According to r2SCAN on HSE06 geometries, a calcium-for-gallium substitution complexed with an oxygen vacancy in β-Ga2O3 (space group C2/m) (charge +3, spin 1, on the Ga site with 4 O at a mean 1.84 Å and the O site with 3 Ga at a mean 1.91 Å, about C1 symmetry, nucleus: Ga with 4 O at 1.81 to 1.91 Å, 1.91 Å from the atom with the most spin, mean of 2 alike) (remark: the isotropic part lacks core polarization; in a test radical the isotropic part was over 25% off the all-electron value) has a ⁶⁹Ga isotropic hyperfine coupling of -37.8 MHz and an anisotropic part (A∥ − a_iso)/2 of the ⁶⁹Ga hyperfine interaction of -0.68 MHz.
At the r2SCAN on HSE06 geometries level, a lead-for-gallium substitution in hexagonal GaN (charge 0, spin 1/2, about C3v symmetry, nucleus: Ga with 4 N at 1.93 to 1.95 Å, 6.78 Å from the atom with the most spin, mean of 6 alike) (remark: the isotropic part lacks core polarization; in a test radical the isotropic part was over 25% off the all-electron value) shows a ⁶⁹Ga isotropic hyperfine coupling of 9.99 MHz and an anisotropic part (A∥ − a_iso)/2 of the ⁶⁹Ga hyperfine interaction of 0.42 MHz.